CuAlSnSe4 (I-4, No. 82), Ge_Sn defect, 1 in 5 | hybrid DFT (HSE06) | computed widest gap in the density of states around E_F: 1.866 eV | computed E_gap (HOMO-LUMO): 1.866 eV [experimental value: undoped CuAlSnSe4 (tetragonal): band gap = 1.9 eV]
Ni5Zn2As(100) (I4/mmm, No. 139), 9.0 Å film | HSE12s | electron work function: 4.50 eV
Ir2Si(311) (Fm-3m, No. 225), 11.8 Å film | WC | DOS near E_F (about ±0.2 eV): 0.866 states/eV per atom
iron dititanate (FeTi2O5) (Cmcm, No. 63) | PBEsol+DMFT | computed energy band gap: 1.18 eV
SrCrF5 (C2/c), Cl substituting for F (site 3 of 3), 1 in 20 | SCAN+rVV10 (remark: doubtful: it includes the strain energy of another functional's geometry) | energy of substitution: 2.19 eV
Pd2AgS3 (P-3m1, No. 164), neutral V_Pd defect (6-fold site), 36-atom cell, from the pure elements | WC (remark: doubtful: it includes the strain energy of another functional's geometry) | formation energy E_f: 2.61 eV
ordered LaAl2Sn1.5Si0.5 (Amm2, No. 38) | mBEEF | ΔE_f: -0.27 eV atom⁻¹
Fe4Pt5Ni(101) (P4/mmm, No. 123), 10.6 Å film | HISS | computed energy band gap: 0.00 eV